DFT results

CaB2GeO6 in R-3 | DFT (PBEsol) (remark: without LO-TO splitting) | highest zone-center phonon 1230 cm-1